## amorphous sp²-bonded BN, reaction B-N + H2 → B-H + H-N of one molecule with one B-N bond, at one 1.45 Å bond picked as typical, with the attacked B bonded to 3 N, and the leaving N to 3 B at angles of 116° and 130° to the bond
transition-state theory on r2SCAN+rVV10 results
remark: not checked against measurements; the glass is a bond-switching model; the attacked bond doesn't fully break; no tunnelling or back reaction
log10 of the pre-exponential factor in s⁻¹ at 25 °C, including the zero-point contribution: 12.8
base-10 logarithm of the unimolecular rate constant in s⁻¹ for reaction of the pre-reactive complex at 400 °C: 7.6
log10(r/s⁻¹) for the per-bond rate r at 400 °C and an equilibrium gas pressure of 1 bar: -9.0
log10 of the pre-exponential factor in s⁻¹ at 400 °C, including the zero-point contribution: 12.6
base-10 logarithm of the unimolecular rate constant in s⁻¹ for reaction of the pre-reactive complex at 900 °C: 9.6
log10(r/s⁻¹) for the per-bond rate r at 900 °C and an equilibrium gas pressure of 1 bar: -2.5

## hydrogenated amorphous silicon carbonitride (SiCN:H) with 39% H (modelled as Si36N22C28H54), reaction Si-H + NH3 → Si-NH2 + H2 of one molecule with one Si-H bond, at one 1.49 Å bond picked for a low product, with the attacked Si bonded to 1 H, 2 N and 1 C, and the leaving H to 1 Si
transition-state theory on r2SCAN+rVV10 results
remark: not checked against measurements; the glass is a bond-switching model; other bonds change too; no tunnelling or back reaction
log10 of the pre-exponential factor in s⁻¹ at 900 °C, including the zero-point contribution: 12.1